DFT results

According to DFT-r2SCAN, the (P_Si + P_Si) complex in beta-silicon nitride in P63/m, #176 (charge -2, C1 symmetry, local vibrational mode: the 3rd highest of 4 found about its light atoms, in a phonon gap) (remark: further local modes may be missing) has a mode kinetic energy fraction on N at 1.53 Å from the defect's P of 0.25, a kinetic energy fraction of the mode localized on a Si atom near the defect of 0.24, a fraction of the mode's kinetic energy localized on the defect's P atom of 0.14, a mode kinetic energy fraction on N at 1.69 Å from the defect's P of 0.04, a proportion of the vibrational mode's kinetic energy carried by an N neighbour 1.70 Å away from the P of the defect (greater share of 2 such neighbours) of 0.03 and a KE(N)/KE(mode) for N at 1.70 Å from defect P (lower ratio of 2 such atoms) of 0.03.